First-principles data

According to B3LYP-D4/C-PCM with no outer waters, [Co(C3H2O4)(H2O)4] in water (octahedral, quartet, ligand bound by 2 carboxyl O; ligand, in any protonation state: malonate) has a highest harmonic wavenumber of 3832 cm-1.
According to B3LYP-D4/C-PCM with no outer waters, aqueous [Pd(C5H7O2)(H2O)2]⁺ (square planar, singlet, ligand bound by 2 carbonyl O; ligand, in any protonation state: acetylacetonate) (remark: a structure keeps a stray imaginary mode) has a highest harmonic wavenumber of 3785 cm-1.
At the B3LYP-D4/C-PCM with no outer waters level, [Si(C6H5O3)(OH)4]− in water (trigonal bipyramidal, singlet, ligand bound by 1 phenolic O; ligand, in any protonation state: maltolate) shows a highest harmonic wavenumber of 3829 cm-1.
According to B3LYP-D4/C-PCM with no outer waters, the [Co(C3H4N2)(H2O)5]³⁺ complex in water (octahedral, quintet, ligand bound by 1 ring N, protonated at ring N; ligand, in any protonation state: imidazole) (remark: a ligand is largely a radical, so the oxidation state is only formal; a species may have a lower form) has a highest harmonic wavenumber of 3826 cm-1.